First-principles data

Calculations on CsSrTeCl (P4/mmm, tetragonal) with r²SCAN+rVV10 yield a density of 4.09 g/cm³ and a cohesive energy of 3.77 eV/atom.
With r²SCAN, we obtain for BaMnSbF (P4/nmm, tetragonal) a density of 5.60 g/cm³, an energy above competing phases of -51 meV/atom and a cohesive energy of 4.26 eV/atom.
With PBE, we obtain for LaPtGe (P63/mmc, hexagonal) a net moment of 0.0 μB per atom.
Calculations on Cs2KU2Si4O14 (Cmmm, orthorhombic) with r²SCAN yield a density of 4.89 g/cm³, an energy above competing phases of 6 meV/atom, a cohesive energy of 6.18 eV/atom and a states at Fermi level of 0.26 per eV per atom.
With r²SCAN+rVV10, we obtain for Rb3I2 (I4/m, tetragonal) a volume of 56 Å³ per atom.
Calculations on Cu2MnO4 (Cmmm) with r²SCAN yield a calculated band gap of 0.0 eV.
Calculations on TaW (Pm-3m) with r²SCAN yield an energy of formation of -0.1 eV per atom.
Calculations on AgBa2InO4 (P4/mmm, tetragonal) with r²SCAN yield an energy of formation of -2.1 eV per atom.
Calculations on ordered W0.25Mo0.75O2 (P1, triclinic) with r²SCAN yield a density of 7.59 g/cm³, an energy above competing phases of 40 meV/atom, a cohesive energy of 6.04 eV/atom and a states at Fermi level of 0.22 per eV per atom.
Calculations on AlCrVO7 (P-1, triclinic) with r²SCAN yield an energy of formation of -2.4 eV per atom.
With PBE, we obtain for KCuPo (P63/mmc) an energy of formation of -0.4 eV per atom.
With PBE, we obtain for Gd2Pt17 (P-6m2) a bulk modulus of 195 GPa.
With r²SCAN, we obtain for Rb4Ge9 (I4mm) a calculated band gap of 1.6 eV.
Calculations on CsMnCu3As2 (P21/m) with r²SCAN+rVV10 yield a largest atomic moment of 3.84 μB, a magnetisation of 0.00 T, a size of the spin polarisation at Fermi level of 0.0 % and a lead of parallel spins over the best other order of -111 meV per magnetic atom.
With r²SCAN+rVV10, we obtain for AuI2Br (P-1, triclinic) a volume of 35 Å³ per atom.
Calculations on Ba2AlPaO6 (Fm-3m, cubic) with r²SCAN yield a volume of 14 Å³ per atom.
With r²SCAN, we obtain for K3Mn2NiP3 (P4/nmm, tetragonal) a net moment of 0.0 μB per atom.
Calculations on V3Be (Pm-3n, cubic) with PBE yield a volume of 12 Å³ per atom.
Calculations on FeRuIrGa (F-43m, cubic) with r²SCAN yield a density of 12.95 g/cm³, an energy above competing phases of -48 meV/atom, a cohesive energy of 5.58 eV/atom and a states at Fermi level of 0.36 per eV per atom.
With r²SCAN, we obtain for HfRu2Si2 (I4/mmm, tetragonal) a net moment of 0.0 μB per atom.
Calculations on CsH2PO4 (CDP) (Fdd2, orthorhombic) with r²SCAN yield an energy of formation of -2.0 eV per atom. Experimentally, CsH2PO4 (P21/m) has a formation enthalpy of -374 kcal/mol, or -2.027 eV/atom (298 K).
With r²SCAN, we obtain for LuOs2 (Fd-3m, cubic) a net moment of 0.0 μB per atom.
With r²SCAN, we obtain for MnIrSn (P4/nmm) an energy of formation of -0.3 eV per atom.
With PET-OMat, we obtain for KCuMn2O6 (Cmcm, orthorhombic) a rise of pressure for each kelvin at fixed volume and 300 K by a learned potential of 2.26 MPa/K.